Calculated properties

formula	space group	functional	bulk modulus [GPa]
InAl3O6	R3, #146	r2SCAN	226